PBE+U predicts that Gd4AgCoO8 in Cmmm, #65 has a magnetic moment per atom of 2.14 Bohr magnetons per atom.

DFT (PBEsol) predicts that a nanosheet of VSnS4 (uniaxially strained in-plane by +1%, normal to a shortest lattice vector) has a magnetic moment per atom of 0.11 Bohr magnetons per atom.